Simulation summary

compound  symmetry  case  functional  remark  result  measured
In  -  (100)-oriented film, about 8 Å thick, with Sn for the outermost In  DFT-PBEsol  -  work function 3.99 eV  -
ordered Ga0.2Al0.8P  Imm2  neutral Al vacancy (V_{Al}) (site 1 of 2), 30-atom cell, from the pure elements  DFT (LDA)  doubtful: it includes the strain energy of another functional's geometry  formation energy 5.30 eV  -
ordered Hf0.5Ti0.5B2  Immm  -  DFT-PBE  -  density of states within about 0.4 eV of the Fermi level 0.121 states/eV per atom; shear modulus (Hill average) 246.4 GPa; Young's modulus (Hill average) 556.6 GPa; highest zone-centre vibration of the computed cell 851.5 cm⁻¹; Drude plasma energy (mean over directions) 4.026 eV; resistivity times mean free path, ρλ (mean over directions) 22.32 10⁻¹⁶ Ω m²  -
brookite TiO2  Pbca  (010)-oriented surface, 13.8 Å film  WC  doubtful: it includes the strain energy of another functional's geometry  surface energy 1.16 J/m2  TiO2 (brookite, Pbca): mean surface energy 1 J/m² (calorimetry)